## Fe2PtPd in Cmmm, at 4 GPa
LDA (VWN) results
DOS within ~0.2 eV of EF: 0.670 states/eV per atom
mean Fermi speed: 4.200 10⁵ m/s
DOS spin polarization near EF: -39.41 %
largest on-site spin moment: 2.806 μB

## A15 vanadium-gallium in Pm-3n
DFT (LDA) results
DOS within ~0.2 eV of EF: 1.894 states/eV per atom

## rock-salt ZrN in Fm-3m
WC results
DOS within ~0.2 eV of EF: 0.324 states/eV per atom
mean Fermi speed: 10.42 10⁵ m/s

## ZnGeAl in P4mm, on the lattice of ZnLiAl
DFT (PBE) results
remark: doubtful
DOS within ~0.2 eV of EF: 0.378 states/eV per atom
mean Fermi speed: 10.37 10⁵ m/s